{"compound": "NiAs-type PtSn", "space_group": "P63/mmc", "system": "V substituting for Sn, 1 in 16", "method": "r2SCAN", "remark": "doubtful: the run may have ended in a false, metastable or unconverged electronic or spin state", "DOS within ~0.4 eV of EF [states/eV per atom]": 0.408, "spin polarization near the Fermi level [%]": 14.06, "net spin magnetisation per cell [μB]": 2.372, "highest spin magnetic moment among all atomic sites [μB]": 2.220}
{"compound": "trigonal Ba₆GaSb₂", "space_group": "P31m", "system": "neutral Ga interstitial, 27-atom cell, chemical potentials of the pure elements", "method": "PBEsol", "formation enthalpy [eV]": -0.39}
{"compound": "InTaO4", "space_group": "Cmmm", "system": "(100) surface, 10.1 Å film", "method": "r2SCAN+D3(BJ)-ATM", "specific surface energy [J m⁻²]": 2.68}
{"compound": "Ta5Te2", "system": "sheet", "method": "r2SCAN", "work function φ [eV]": 3.79}
{"compound": "tetragonal Hf₄Rh₃Zn", "space_group": "I4/mmm", "method": "PBEsol", "lowest optical phonon frequency at Γ (imaginary shown as negative) [cm^-1]": 46.97}
{"compound": "trigonal Nb₂C", "space_group": "P-3m1", "system": "Sb-for-Nb substitution, sublattice concentration 1/18", "method": "r2SCAN-L", "DOS within ~0.4 eV of EF [states/eV per atom]": 0.394}
{"compound": "monoclinic Ge₇Si₅", "space_group": "Pm", "system": "neutral Si-on-Ge antisite (site 7 of 7), 24-site supercell", "method": "r2SCAN", "mean outward displacement of first-shell atoms from the defect site [Å]": -0.030, "maximum displacement of a host atom from its unrelaxed position [Å]": 0.034}
{"compound": "trigonal CdCo₂F₆", "space_group": "P-31m", "method": "PBEsol", "V/N [Å3/atom]": 12.6}
{"compound": "tetragonal V₂S", "space_group": "P4/nmm", "system": "sheet, 1 ML", "method": "LDA", "work function φ [eV]": 4.58}
{"compound": "Sc3NiZn2", "space_group": "Cmmm", "system": "(010) surface, 20.6 Å film", "method": "WC", "remark": "doubtful: it includes the strain energy of another functional's geometry", "specific surface energy [J m⁻²]": 1.48}
{"compound": "monoclinic Ge₂SnCl₄F₄", "space_group": "C2/m", "method": "rev-vdW-DF2", "E_f [eV atom⁻¹]": -1.63}
{"compound": "monoclinic Cd₃Hg₂Se₂Te₃", "space_group": "Cm", "system": "neutral missing Se atom (next to 1 Cd and 3 Hg), 30-site supercell", "method": "TPSSh", "calculated largest energy gap near the Fermi level [eV]": 1.347, "calculated HOMO-LUMO gap [eV]": 1.347}
{"compound": "tetragonal ZrAu", "space_group": "P4/mmm", "system": "Pt-for-Au substitution, sublattice concentration 1/16", "method": "PBEsol", "substitutional energy [eV]": -0.71}
{"compound": "triclinic Ta₂W₂S₇Te", "space_group": "P1", "method": "r2SCAN+D3(BJ)", "unit-cell parameter a [Å]": 3.234, "b-axis length [Å]": 5.716, "lattice parameter c [Å]": 13.12}
{"compound": "tetragonal MgAuZn₂", "space_group": "I-4m2", "system": "(100)-oriented surface, 8.1 Å thin film", "method": "r2SCAN+SOC", "remark": "doubtful: it includes the strain energy of another functional's geometry", "specific surface energy [J m⁻²]": 1.02}
{"compound": "Co3Pd", "system": "(0001) film, about 8 Å thick, with W for the outermost Pd", "method": "PBEsol", "mean NN distance [Å]": 2.445, "thickness between the outermost atoms [Å]": 6.053, "minimum distance d_min from a substitution site to any atom in the rest of the slab [Å]": 2.429}